Hf₂TiVO₈ in Pm, neutral Hf monovacancy (site 2 of 2), 24-atom supercell | PBE | maximum spin magnetic moment on a single atom 0.407 Bohr magnetons
AuBe5-type ZrNi₅ in F4̄3m | PBE | maximum spin magnetic moment on a single atom 0.279 Bohr magnetons
MnNiSeTe(112̄0) in P3m1, 5.8 Å thick layer | PBE | maximum spin magnetic moment on a single atom 3.507 Bohr magnetons
SiO₂ in C2, N at the O position (site 3 of 8), 12.5% N doping | PBE (remark: doubtful) | maximum spin magnetic moment on a single atom 0.551 Bohr magnetons
GdScO3 in P-3m1 | r²SCAN | maximum spin magnetic moment on a single atom 6.811 Bohr magnetons
RbVF3 in Pm-3m | rev-vdW-DF2+U | maximum spin magnetic moment on a single atom 2.732 Bohr magnetons
Ti₃VO₈ in Cmmm | HSE06 | maximum spin magnetic moment on a single atom 0.790 Bohr magnetons
TiSiC₂ in R3m, B at the C position (next to 1 Si and 3 Ti), 1-in-14 replacement | MS2 | maximum spin magnetic moment on a single atom 0.246 Bohr magnetons
HfTiV2O8, sheet | PBEsol | maximum spin magnetic moment on a single atom 0.965 Bohr magnetons
Na₂PtO₃ in Fddd, Ga at the Pt position, 1-in-4 replacement | revTPSS | maximum spin magnetic moment on a single atom 0.215 Bohr magnetons
AgCrTe₂(112̄0) in R3m, 6.2 Å thick layer | LDA | maximum spin magnetic moment on a single atom 3.584 Bohr magnetons